According to DFT (PBEsol), KAgH3 (I4/mmm, #139) has a bulk modulus of 19 GPa.

At the HSE06 hybrid DFT level, La2CuOsSi6 (Amm2, #38) shows a formation energy of -0.6 eV/atom.

At the SOGGA11 level, InAl7N5AsP2 (Pm) (+2% uniaxial strain along [010]) shows a volume of 15 Å³/atom.

According to HSE06 hybrid DFT, BaAgCu (P-6m2, #187) has a formation energy of -0.2 eV/atom.

At the r2SCAN meta-GGA level, Zr3Pt2RuZn3 (P-62m, #189) shows a volume of 17 Å³/atom.

According to HSE06 hybrid DFT, Lu2FeZnO6 (R-3, #148) has a largest spin moment on one atom of 1.913 μB.

At the DFT (PBEsol) level, Al4PSb3 (I-42m, #121) (remark: without LO-TO splitting) shows a highest zone-center phonon of 388 cm-1.

At the DFT (PBEsol) level, Zn7SeTe6 (R3m) shows a formation energy of -0.4 eV/atom.

According to PET-MAD-S 1.6 (machine-learned potential), LiAgIn2Se3Te (P1, #1) has a bulk modulus of 37 GPa.

At the DFT (PBEsol) level, VRu5 (Cmmm, #65) (remark: without LO-TO splitting) shows a highest zone-center phonon of 245 cm-1.

According to HSE06 hybrid DFT, NbV2Mn3Al6 (Imm2, #44) has a highest zone-centre vibration of the computed cell of 454.2 cm⁻¹ and an energy of mixing from VMnAl2 and NbMnAl2 in the F-43m structure of 4.643 meV/atom.

According to SG4, RbCaSbI6 (P312, #149) (-0.75% (0001) biaxial strain) has an energy relative to the unstrained cell of 0.251 meV/atom and a mean in-plane stress, positive in tension of -0.107 GPa.